Simulation summary

[DFT (r2SCAN)] OsSbS in P21/c: κL,max/κL,min (r2SCAN, 300 K) = 1.4, minimum over directions of the r2SCAN lattice thermal conductivity (LTC) at 300 K = 24.34 W/m-K, mean relative phonon linewidth at 300 K (r2SCAN) = 0.3 %, lattice thermal conductivity along the most conductive direction at 300 K (BTE, r2SCAN) = 33.03 W/m-K, cutoff MFP giving half of the total lattice thermal conductivity at 300 K by the BTE with the r2SCAN meta-GGA = 128.3 nm, directionally averaged lattice thermal conductivity κl at 300 K for a monoisotopic composition (Peierls–Boltzmann equation, r2SCAN) = 29.37 W/m-K
[DFT (r2SCAN)] zuktamrurite (FeP2): κL,max/κL,min (r2SCAN, 300 K) = 1.2, minimum over directions of the r2SCAN lattice thermal conductivity (LTC) at 300 K = 73.66 W/m-K, average frequency-normalised phonon linewidth at 300 K (Boltzmann transport, r2SCAN) = 0.2 %, lattice thermal conductivity along the most conductive direction at 300 K (BTE, r2SCAN) = 88.93 W/m-K, cutoff MFP giving half of the total lattice thermal conductivity at 300 K by the BTE with the r2SCAN meta-GGA = 65.4 nm, directionally averaged lattice thermal conductivity κl at 300 K for a monoisotopic composition (Peierls–Boltzmann equation, r2SCAN) = 82.56 W/m-K
[DFT (r2SCAN)] CaCo2PtO6 in C2: κL,max/κL,min (r2SCAN, 300 K) = 6.1, minimum over directions of the r2SCAN lattice thermal conductivity (LTC) at 300 K = 4.67 W/m-K, mean relative phonon linewidth at 300 K (r2SCAN) = 0.6 %, lattice thermal conductivity along the most conductive direction at 300 K (BTE, r2SCAN) = 28.61 W/m-K, cutoff MFP giving half of the total lattice thermal conductivity at 300 K by the BTE with the r2SCAN meta-GGA = 70.3 nm, directionally averaged lattice thermal conductivity κl at 300 K for a monoisotopic composition (Peierls–Boltzmann equation, r2SCAN) = 20.73 W/m-K
[DFT (r2SCAN)] LiAsF6 in R-3: κL,max/κL,min (r2SCAN, 300 K) = 1.1, minimum over directions of the r2SCAN lattice thermal conductivity (LTC) at 300 K = 1.87 W/m-K, mean relative phonon linewidth at 300 K (r2SCAN) = 6.9 %, lattice thermal conductivity along the most conductive direction at 300 K (BTE, r2SCAN) = 2.04 W/m-K, cutoff MFP giving half of the total lattice thermal conductivity at 300 K by the BTE with the r2SCAN meta-GGA = 8.6 nm, directionally averaged lattice thermal conductivity κl at 300 K for a monoisotopic composition (Peierls–Boltzmann equation, r2SCAN) = 1.93 W/m-K
[DFT (r2SCAN)] Ba2CaUO6 in P21/c: κL,max/κL,min (r2SCAN, 300 K) = 1.2, minimum over directions of the r2SCAN lattice thermal conductivity (LTC) at 300 K = 1.40 W/m-K, mean relative phonon linewidth at 300 K (r2SCAN) = 4.4 %, lattice thermal conductivity along the most conductive direction at 300 K (BTE, r2SCAN) = 1.62 W/m-K, cutoff MFP giving half of the total lattice thermal conductivity at 300 K by the BTE with the r2SCAN meta-GGA = 11.2 nm, directionally averaged lattice thermal conductivity κl at 300 K for a monoisotopic composition (Peierls–Boltzmann equation, r2SCAN) = 1.53 W/m-K